Calculated properties

- Ca2AgAl7 intermetallic (C222), Sn on the Al site (SnAl) (site 4 of 5), 1/21 substitution: DFT-LDA (remark: doubtful: it includes the strain energy of another functional's geometry) substitution energy 0.08 eV
- BaCaZnBi2 intermetallic (Cmc21), Sn on the Bi site (SnBi) (8-fold site), 1/12 substitution: DFT (PBEsol) substitution energy 0.62 eV
- stannite-type copper zinc germanium selenide, Al on the Ge site (AlGe), 1/4 substitution: DFT (PBEsol) substitution energy -1.39 eV
- CsCl-type AlY, Sr on the Y site (SrY), 1/16 substitution: PET-OMat-S (machine-learned potential) substitution energy 1.02 eV
- Pd2Sn3 intermetallic (P63/mmc), Ag on the Pd site (AgPd), 1/12 substitution: r2SCAN meta-GGA substitution energy 1.37 eV
- lanthanum cobalt boride La2Co5B4 (Fmmm), Pt on the Co site (PtCo) (site 1 of 3), 1/15 substitution: r2SCAN meta-GGA substitution energy -0.94 eV
- Pt3In2 intermetallic (P63/mmc), Cd on the In site (CdIn) (site 2 of 3), 1/16 substitution: HSE06 hybrid DFT (remark: doubtful) substitution energy 0.87 eV
- SnSb<sub>2</sub>Te<sub>4</sub> (#166), substitutional Re on the Sn site, 1-in-4 replacement: r2SCAN meta-GGA (remark: doubtful: it includes the strain energy of another functional's geometry) substitution energy 2.88 eV
- sodium silver fluoride NaAgF6 (R-3), Mg on the Na site (MgNa), 1/4 substitution: r2SCAN meta-GGA substitution energy -4.03 eV
- bismuth ruthenium oxide BiRu3O6 (R3), Pb on the Ru site (PbRu) (site 2 of 3), 1/9 substitution: vdW-DF2 (remark: doubtful: it includes the strain energy of another functional's geometry) substitution energy 0.50 eV
- Au7Cu2 intermetallic (P-31m), Pt on the Au site (PtAu) (next to 6 Au and 6 Cu), 1/21 substitution: HSE06 hybrid DFT (remark: doubtful) substitution energy -0.31 eV
- LaCr4Al8 (C2/m), Si substituting for Al (14-fold site), 1 in 16: DFT-LDA (remark: doubtful: it includes the strain energy of another functional's geometry) substitution energy -0.34 eV
- hexagonal GaYO3 (P63cm), Te on the Ga site (TeGa), 1/6 substitution: r2SCAN meta-GGA (remark: doubtful: the cell isn't fully relaxed) substitution energy 4.68 eV
- Sn5Ge3Si4 (Pm), P on the Sn site (PSn) (site 5 of 5), 1/10 substitution: r2SCAN+rVV10+SOC (remark: doubtful: it includes the strain energy of another functional's geometry) substitution energy 0.15 eV
- silver thioarsenate (Pmn21), Cu on the As site (CuAs), 1/4 substitution: r2SCAN+D3(BJ) substitution energy 2.05 eV
- Ag6Al5 intermetallic (Cm), Ge on the Al site (GeAl) (next to 4 Ag and 8 Al), 1/15 substitution: PET-MAD-S 1.6 (machine-learned potential) substitution energy 0.54 eV
- CaLaAuSn intermetallic (F-43m), Pb on the Sn site (PbSn), 1/8 substitution: SCAN+rVV10 (remark: doubtful: it includes the strain energy of another functional's geometry) substitution energy -0.03 eV
- Ga5Al3As7Sb (Pm), Sn substituting for Al (site 1 of 3), 1 in 6: r2SCAN+SOC (remark: doubtful: it includes the strain energy of another functional's geometry) substitution energy 1.89 eV
- Fe3Pt2Ni3 intermetallic (P4mm), Ru on the Fe site (RuFe) (next to 6 Fe, 2 Ni and 4 Pt), 1/12 substitution: DFT (PBEsol) substitution energy 0.58 eV
- Ru2FeAl intermetallic (R-3m), Ir on the Ru site (IrRu), 1/16 substitution: r2SCAN meta-GGA (remark: doubtful: it includes the strain energy of another functional's geometry) substitution energy -0.62 eV
- dihafnium silicide (I4/mcm), Zr on the Hf site (ZrHf), 1/16 substitution: r2SCAN meta-GGA substitution energy -0.05 eV
- Al2In2As3Sb (P3m1), S on the Sb site (SSb), 1/4 substitution: HSE06 hybrid DFT substitution energy -0.11 eV
- AgSrTeF (P4/nmm), P on the Te site (PTe), 1/8 substitution: DFT (PBEsol) substitution energy 1.18 eV
- silica (P212121), Te on the Si site (TeSi) (site 1 of 2), 1/8 substitution: r2SCAN+D3(BJ) (remark: doubtful: it includes the strain energy of another functional's geometry) substitution energy 7.23 eV
- Si6C (R3m), Ge on the C site (GeC) (site 1 of 2), 1/8 substitution: DFT (PBEsol) substitution energy -2.02 eV
- Ga2Se2Te (I41md), Cl substituting for Se, 1 in 12: DFT (PBEsol) substitution energy 0.63 eV
- Pd2CuSn intermetallic (P4/mmm), In on the Sn site (InSn), 1/8 substitution: SOGGA (remark: doubtful: it includes the strain energy of another functional's geometry) substitution energy -0.02 eV
- HfS3 (P21/m), V substituting for Hf, 1 in 8: r2SCAN+D3(BJ)-ATM substitution energy 2.64 eV
- NbIr intermetallic (Pmma), Ti on the Nb site (TiNb) (site 2 of 2), 1/12 substitution: MACE-MPA-0 (machine-learned potential) substitution energy -0.41 eV
- Cd4AsSe2I (I-42m), Cl on the Se site (ClSe), 1/8 substitution: PBEsol+D3(BJ) (remark: doubtful: it includes the strain energy of another functional's geometry) substitution energy 0.28 eV
- bridgmanite (magnesium metasilicate), As on the Mg site (AsMg), 1/8 substitution: HSE06 hybrid DFT substitution energy 8.11 eV
- sodium silver phosphide Na2AgP (Cmcm), Cd on the Na site (CdNa), 1/16 substitution: HSE06 hybrid DFT (remark: doubtful: it includes the strain energy of another functional's geometry) substitution energy 1.34 eV